Calculated properties

Q: What does DFT-r2SCAN give for trigonal OsBeSi(2-1-11) (P3_112, #151)?
A: The surface energy is 2.51 J/m2.

Q: What does an estimate of Ce³⁺'s light (r2SCAN+U ΔSCF and a learned potential's force constants, scaled to measurement) give for tetragonal LiGdSi2N4 (I-4, #82)?
A: The estimated energy of Ce³⁺'s 5d-4f emission is 2.67 eV.

Q: What does DFT-r2SCAN give for tetragonal Y2FeOs3Si4 (P-4m2, #115)?
A: The largest atomic moment is 1.76 μB, the magnetisation is 0.00 T, the size of the spin polarisation at Fermi level is 0.00 % and the lead of parallel spins over the best other order is -15 meV per magnetic atom.

Task: estimate the the study of adsorption in HSE06+D4 (starting from r2SCAN's structures) result for the (010) surface of AgGaV2O7 (P21/c) (slab: large).
Answer: adsorption energy of OH by HSE06+D4 1.80 eV

Q: What does DFT-r2SCAN give for rhombohedral Cs2Sn(IO3)6 (R-3, #148)?
A: The bulk modulus is 25 GPa.

Task: estimate the DFT-r2SCAN result for hexagonal Ca2La3Ge3(10-12) (P6_3/mcm, #193).
Answer: surface energy 0.82 J/m2

Q: What does DFT-r2SCAN give for monoclinic La4ZrN5 (C2/m, #12)?
A: The bulk modulus is 130 GPa.

Task: estimate the DFT-HSE06 result for Sr3LaBiSe3 (I-43m).
Answer: theoretical band gap 1.36 eV

Q: What does PBE0 give for Sr2HfZrO6 (R-3)?
A: The magnetic moment is 0.00 μB/atom.

Q: What does DFT-r2SCAN give for orthorhombic HfAg (Cmcm, #63)?
A: The bulk modulus is 120 GPa.

Q: What does DFT-r2SCAN give for orthorhombic Nb3Co2NiSi3(100) (Pnma, #62)?
A: The surface energy is 2.90 J/m2.

Task: estimate the DFT-r2SCAN result for Ca2MgSc2HfO8 (P21/c).
Answer: volume 11.7 Å³/atom

Q: What does DFT-r2SCAN give for orthorhombic RhTlInPb (C222_1, #20)?
A: The formation energy is -0.15 eV/atom.

Q: What does r2SCAN+rVV10 give for rhombohedral CsSc3Sb2Te2 (R-3m, #166)?
A: The density is 5.31 g/cm³, the energy above competing phases is 14 meV/atom, the cohesive energy is 4.30 eV/atom and the states at Fermi level is 0.12 per eV per atom.

Q: What does DFT-r2SCAN give for hexagonal CdGa3As3Te (P6_3mc, #186)?
A: The volume is 25.7 Å³/atom.

Q: What does r2SCAN+rVV10 give for (AsH3)(H2S)7(As4S4)4 (P1)?
A: The formation energy is -0.14 eV/atom.